Simulation summary

With r²SCAN with HSE06 band edges, we obtain for aluminum replacing zirconium in SrZr(PO4)2 (P-1, no. 2) (under the most favorable growth conditions for the defect) (remark: further charges may be stable) an energy of defect formation with the Fermi level at the gap centre of 0.39 eV. Calculations on chlorine replacing sulfur in Bi4Cu4S9 (Pnma, no. 62) (4c position, (x, y, z) = (0.03, 0.25, 0.88), growth chemical potentials minimizing the defect's E_form) with r²SCAN with HSE06 band edges yield an energy of defect formation with the Fermi level at the gap centre of 0.39 eV.